Within r2SCAN shifted to the HSE06 gap, Ca6Al7O16F (space group I-42d) is found to have a refractive index extrapolated to infinite wavelength of 1.60, a high-frequency dielectric constant ε∞ of 2.55, a 589 nm refractive index of 1.61, a long-wavelength birefringence of 0.002, a refractive-index anisotropy at 589 nm of 0.002 and an Abbe coefficient of 56. When Ca6Al7O16F (cubic, I-43d) is measured, the refractive index is 1.601 (at 589 nm).
Within r2SCAN shifted to the HSE06 gap, LaTiNbO₆ (space group C2) is found to have a refractive index extrapolated to infinite wavelength of 2.13, a high-frequency dielectric constant ε∞ of 4.53, a 589 nm refractive index of 2.18, a long-wavelength birefringence of 0.126, a refractive-index anisotropy at 589 nm of 0.138 and an Abbe coefficient of 29.